DFT results

formula, space group, case, method, valence band maximum below the vacuum level [eV]
monoclinic lithium chromium bromide LiCrBr4, P2/m, "free-standing 2D crystal, 2-layer", HSE06, 7.31
TlCl, Fm-3m, "(001) surface, 19.0 Å film", TASK, 5.90
monoclinic BaTiO3 (barium titanate), C2/c, "(001) slab, d_slab = 11.9 Å", HISS+SOC, 7.11
monoclinic sodium gold iodide NaAuI3 (100), C2/m, d_slab = 11.0 Å, PBEsol, 5.52
HfS2Br2, -, sheet, LAK, 6.43
RbNaMgO2, -, "(001) film, about 9 Å thick (on the ordered crystal's own axes), with K for the outermost Rb", r2SCAN, 3.82
scheelite scandium vanadate (101), -, d_slab = 4.4 Å, r2SCAN, 7.65
rhombohedral UO2F2 (uranyl fluoride), R-3m, "free-standing 2D crystal, 2-layer", rVV10+SOC, 8.92